Computed values

According to HSE, NaCl-type ScSb has a mean density of states in a window of roughly ±0.2 eV centred on EF of 0.116 states/eV per atom, a Hill-averaged shear modulus GH of 42.76 GPa, a VRH Young's modulus of 107.1 GPa, an elastic stiffness c11 of 163.5 GPa, an elastic stiffness c12 of 26.48 GPa and an elastic stiffness c44 of 30.89 GPa.
According to r²SCAN, tetragonal GaPd₅Zr [P4/mmm, No. 123] has an elastic stiffness c33 of 237.0 GPa, an elastic stiffness c44 of 78.58 GPa, a ν (Hill average) of 0.318, a longitudinal wave speed cL in a polycrystal of 5.037 km s⁻¹, a S-wave velocity of the polycrystalline material of 2.603 km s⁻¹ and a Debye temperature from elastic constants of 343.6 K.